Compound, Symmetry, Case, Theory, Remark, Result
ZrHfO₄, Pc, "(Sr_Hf + Y_Hf) complex, atomically ordered alloy, global-minimum geometry for each charge state q", DD-r²SCAN, the pair may not be bound; its two charges lie on unlike sites or axes; not checked against measurements, "trap level Et − Ev (−/3−) 1.77 eV; dε(-1/-3)/dP, referenced to the VBM 11 meV/GPa; shift per unit pressure of the (-1/-3) trap depth measured from the conduction band edge, EC − ET 2 meV/GPa"
electron-impact ion-pair formation from gas-phase Cr(CO)₄(N₂) producing Cr(CO)₃(N₂)⁻ and CO⁺, -, -, PBE0-D3(BJ)//ωB97X-D3(BJ), not checked against measurements; the double hybrid and the other functionals disagree, thermochemical threshold Eth(0 K) 14.03 eV
gas-phase ion-pair formation e⁻ + NbF4(OiPr) → NbF3(OiPr)⁺ + F⁻ + e⁻, -, -, ωB97M-V//ωB97X-D3(BJ), not checked against measurements, thermochemical threshold Eth(0 K) 8.91 eV
third transition state in the aqueous cleavage of the Hf-O bond of HfF3-OSi(OH)3 (a cluster model of a silicate of Hf) by HF, -, "3 further explicit waters, etchant at 1 mol/L, a path on which the metal first binds the new group; at this point: Hf-O breaks", B3LYP-D4/C-PCM, -, hafnium–oxygen separation along the bond to the leaving group 2.810 angstrom; magnitude of the imaginary frequency ν‡ 108 1/cm
a 2-atom Zn cluster on bare NiAl(110), -, lowest heaped or upright form, r²SCAN+rVV10, -, smallest Zn-Zn separation within the cluster 2.45 angstrom; shortest distance to a surface Ni atom 2.35 angstrom; Bader net charge on the supported cluster (positive = electron-deficient) 0.09 e; Hirshfeld-partitioned net spin moment on the supported cluster 0.0 μ_B; cluster/support interaction energy with the isolated cluster kept at its adsorbed geometry (positive for attraction) 2.30 eV
in-plane Te_S + V_S pair in a suspended 2H-WS₂ monolayer, -, -, DFT-HSE06, "such sites, shapes and spins missed their lab check", "M_tot (spin only, q = 0) 0.0 μ_B; minimum Te–W distance for defect charge 0 2.70 angstrom; Bader charge on Te (q = 0) -0.21 e; M_tot (spin only, q = -1) 1 μ_B; minimum Te–W distance for defect charge -1 2.71 angstrom; Bader charge on Te (q = -1) -0.26 e"
atomic F adsorbed on Si-terminated tetragonal WSi2(112) precovered with 12.1 O per nm², -, 1.24 nm² cell, rev-vdW-DF2, "the surface itself rearranges; the layer rearranges into a higher form than its reference, and a lower one may exist; may include a further rebuilding of the surface", closest F(ads)–Si(surf) contact 1.58 angstrom
formation of [Ce(C₇H₅O₂)(H₂O)₇]²⁺ from [Ce(H₂O)₈]³⁺ and C₇H₅O₂⁻ in aqueous solution with release of H₂O, -, "ligand, in any protonation state: benzoate", ωB97M-V/SMD//B3LYP-D4 with 12 explicit outer waters, this method missed its lab check; the method's mean absolute error on like measurements is 2.5 log units, log10 of the stability constant at 25 °C 5.8; standard Gibbs energy of reaction (ΔrG°) at 25 °C -33.0 kJ mol⁻¹
CHC(C)O* dissociation into CCO* and CH* on Ir(100), -, -, rev-vdW-DF2, this method missed its lab check, reaction barrier measured from the adsorbed reactant 0.78 eV
added nitrogen atom in amorphous Al₆₀Ti₄₀, -, "in one cell, at the most stable site, with nearby atoms Ti 1.98, Ti 2.00, Al 2.10, Ti 2.10, Ti 2.15, Ti 2.18 Å away, without zero-point energy", RPBE on rescaled r²SCAN geometries, not checked against measurements; a learned potential made the glass, solution energy per atom at the most stable site relative to N₂ gas -2.38 eV
"complexation of [Ba(H₂O)₉]²⁺ by C₂H₄O₇P₂⁴⁻ in aqueous solution, forming [Ba(C₂H₄O₇P₂)(H₂O)₄]²⁻ and releasing 5 H₂O", -, "ligand, in any protonation state: 1-hydroxyethane-1,1-diphosphonate", r²SCAN-D4/SMD//B3LYP-D4 with 12 explicit outer waters, the same calculation in ωB97M-V/SMD missed its lab check; the method's mean absolute error on like measurements is 2.9 log units, log10 of the stability constant at 25 °C 6.4
α-cristobalite SiO₂(101) with a single-silanol surface concentration of 4.9 × 10¹⁴ cm⁻², -, "reaction O-InEt2* + H2O → O-InEt(OH)* + C2H6 (co-reactant's ligand exchange; following O-H* + InEt3 → O-InEt2* + C2H6; the grafted In is bonded to one O and one OH of the surface), computational cell spanning 1.63 nm^2", transition-state theory on rev-vdW-DF2//r²SCAN+rVV10, r2SCAN+rVV10 missed its lab check on barriers, "log10 of the pseudo-first-order rate constant (s⁻¹) for reaction of a free site with the gas at 1 Torr and 100 °C -2.0; log10 of the pseudo-first-order rate constant (s⁻¹) for reaction of a free site with the gas at 1 Torr and 200 °C -1.2; log10 of the pseudo-first-order rate constant (s⁻¹) for reaction of a free site with the gas at 1 Torr and 300 °C -0.6; log10 of the pseudo-first-order rate constant (s⁻¹) for reaction of a free site with the gas at 1 Torr and 400 °C -0.2; log10 k for the surface reaction of the adsorbed reactant (k in s⁻¹, 100 °C) -0.1; log10 k for the surface reaction of the adsorbed reactant (k in s⁻¹, 200 °C) 2.5"